Calculated properties

amorphous InGaZnO4, Ga atom (bonded to 4 O; 2.92 Å from the defect) at an O vacancy (charge +2; the missing O was bonded to 2 In and 1 Ga; nearest metals In at 2.3 Å, Ga at 2.9 Å, In at 3.0 Å, Ga at 3.7 Å and Ga at 3.8 Å) by DFT (r2SCAN) (remark: not checked against measurements; a learned potential made the glass; without the cell's charged background, about 0.2 eV higher per unit of positive charge; with the core hole its sign may differ) -> Ga 1s binding energy shift in the initial-state approximation, relative to the Ga mean in the pristine film 0.07 eV, Ga 1s binding energy shift in the initial-state approximation, relative to the same atom without the defect 0.10 eV